DFT results

We ran DFT-r2SCAN on the (10-10) face of lithium lead fluoride (Li2PbF6) in P-31m and found that its surface energy per unit area is 0.4 J/m².
We ran DFT-r2SCAN on the (110) face of Ag2B2Se3S in C2 and found that its surface energy per unit area is 0.3 J/m².
We ran DFT-r2SCAN on the (10-2) face of lithium titanium arsenide (Li5TiAs3) in P21/c and found that its surface energy per unit area is 0.6 J/m².
When the (10-14) surface of CaAl2As2 in R-3m is calculated with r²SCAN+rVV10, the surface energy per unit area is 0.7 J/m².
When the (11-1) face of alpha-Gd2Mo3O12 is calculated with r²SCAN+U, the surface energy per unit area is 0.5 J/m².
We ran r²SCAN+rVV10 on the (111) face of lithium zinc phosphide (LiZnP) in F-43m (remark: may be polar) and found that its surface energy per unit area is 0.9 J/m².
We ran DFT-r2SCAN on the (110) face of Ti6Pd7Al16 intermetallic in Fm-3m and found that its surface energy per unit area is 1.6 J/m².
We ran DFT-r2SCAN on the (02-21) face of rubidium magnesium hydride (Rb2Mg3H8) in R-3m (remark: perhaps lowered by a distortion) and found that its surface energy per unit area is 0.3 J/m².